Computed values

At the HSE06 ΔSCF on r2SCAN+rVV10 geometries level, an O atom (bonded to C, and to Zr of the surface; one of 2 alike) of intact adsorbed CO2 on hydroxylated monoclinic ZrO2(-111) surface (4.5 bridging OH/nm²) (adsorbed at an areal density of 0.75/nm²) (remark: its lab check passed, but had no case like this; a bond of the surface opens) shows a core-level O 1s binding energy (from the vacuum level of the adsorbate-free surface, calibrated to one measured line) of 536.57 eV and a core-level O 1s binding-energy shift (relative to the substrate's own line) of 1.94 eV.
At the PBEsol ΔSCF on r2SCAN+rVV10 geometries level, a surface O atom (bonded to H and Si, and to Cr of the adsorbate; donating an H bond to O; 0.3 Å below the adsorbate-free surface's top heavy atom) beside the adsorbed product of the step Cr(CO)6 → Cr(CO)5* + CO on α-cristobalite SiO2(101) with 4.9 single silanols per nm² (coverage 0.61 per nm²) (remark: its lab check passed, but had no case like this; the product may have lower forms) shows a core-level O 1s binding energy (from the vacuum level of the adsorbate-free surface, calibrated to one measured line) of 538.78 eV and a core-level O 1s binding-energy shift (relative to the substrate's own line) of 0.84 eV.
According to r2SCAN ΔSCF on r2SCAN+rVV10 geometries, an O atom (in C2F3O2; bonded to C; accepting an H bond from O) of the adsorbed product of the step OH* + CF3COOH → O2CCF3* + H2O on hydroxylated rutile SnO2(110), with 4.7 terminal OH and 4.7 bridging OH per nm² (coverage 0.78 per nm²) (remark: its lab check passed, but had no case like this; the product may have lower forms) has a core-level O 1s binding energy (from the vacuum level of the adsorbate-free surface, calibrated to one measured line) of 537.40 eV, a core-level O 1s binding-energy shift (relative to the substrate's own line) of 1.40 eV, an initial-state part of the O 1s shift (relative to the substrate's own line) of 0.08 eV and a final-state (screening) part of the O 1s shift (relative to the substrate's own line) of 1.32 eV.
According to PBEsol ΔSCF on r2SCAN geometries, an O atom (bonded to 1 Mg at 2.09 Å, 2 Zr at 2.12 to 2.22 Å and 1 Hf at 2.12 Å; bonded to the added Mg; 3.8 Å into the orthorhombic Hf0.5Zr0.5O2 from the electrode's outer plane that the polarization points towards) at Mg on Hf's site (3.0 Å into the orthorhombic Hf0.5Zr0.5O2 from the electrode's outer plane that the polarization points towards) in a stack of orthorhombic Hf0.5Zr0.5O2 between TiN(111) electrodes with 5.6 more O per nm² (remark: atoms' shifts narrowly missed their lab check; one small model of the interface; the oxide has a head-to-head domain wall; the oxide's binding energies are probably too high) has a core-level O 1s binding energy (from the Fermi level, calibrated to one measured line) of 531.72 eV.